DFT results

When TiOBr (Pmmn) is calculated with DFT (PBE) (remark: it relaxed far from the starting structure), the spin magnetic moment of Ti is 0.00 μ_B.